Task: estimate the DFT (PBEsol) result for the (101̄0) surface plane of Mg₃Pt₂PdGa₃ [P6̄2m, #189] (film 6.0 angstroms in thickness) (remark: doubtful).
Answer: workfunction 4.0 eV

Task: estimate the DFT (r2SCAN) result for the (101̄1) surface plane of Ag₂CuAl₂ [R3̄m, #166] (film 9.9 angstroms in thickness).
Answer: workfunction 4.1 eV

Q: What does r2SCAN+SOC give for the (0 0 1) surface plane of PtCu [I4₁/amd, #141] (film 9.5 angstroms in thickness)?
A: The workfunction is 5.3 eV.

Q: What does hybrid DFT (HSE06) give for the (101) surface of Ca3Ag2Zn [P4/mmm] (3.4 Å film)?
A: The workfunction is 3.0 eV.

Task: estimate the DFT (r2SCAN) result for the (100) surface of Co2PtNi8 [C2/m] (12.3 Å film).
Answer: workfunction 4.5 eV

Q: What does DFT (LDA) give for the (101̄0) surface plane of ScCuIn [P6̄2m, #189] (film 6.3 angstroms in thickness)?
A: The workfunction is 3.6 eV.

Task: estimate the DFT (r2SCAN) result for the (1 1 0) surface plane of TaCuZn₂ [P4mm, #99] (film 7.9 angstroms in thickness).
Answer: workfunction 4.4 eV

Task: estimate the r2SCAN+SOC result for the (0 1 0) surface plane of SrPt₂In₂ [C2/m, #12] (film 8.8 angstroms in thickness).
Answer: workfunction 3.8 eV

Q: What does DFT (r2SCAN) give for the (0 1 0) surface plane of Sc₆Ir₅Pt [Cmmm, #65] (film 19.9 angstroms in thickness)?
A: The workfunction is 4.1 eV.

Task: estimate the hybrid DFT (HSE06) result for the (1 1 0) surface plane of CsCl-type thorium monoantimonide (film 13.5 angstroms in thickness).
Answer: workfunction 3.6 eV

Q: What does MVS give for the (1 0 0) surface plane of La₂Pd₂In [P4/mbm, #127] (film 3.9 angstroms in thickness)?
A: The workfunction is 2.4 eV.

Task: estimate the DFT (PBEsol) result for the (101̄0) surface plane of LaCoZn [P6̄2m, #189] (film 18.2 angstroms in thickness).
Answer: workfunction 2.8 eV

Q: What does DFT (r2SCAN) give for the (0001) surface plane of Fe₂Ga₃ [P3̄m1, #164] (film 4.9 angstroms in thickness)?
A: The workfunction is 4.8 eV.

Q: What does hybrid DFT (HSE06) give for the (0001) surface plane of Ru₃Ir [P6₃/mmc, #194] (film 8.6 angstroms in thickness)?
A: The workfunction is 5.2 eV.

Task: estimate the hybrid DFT (HSE06) result for the (1 0 0) surface plane of La₆AgGa [I4/mmm, #139] (film 10.6 angstroms in thickness).
Answer: workfunction 2.8 eV

Q: What does N12 give for the (100) surface of MgY4In3 [I4/mmm] (10.5 Å film)?
A: The workfunction is 3.4 eV.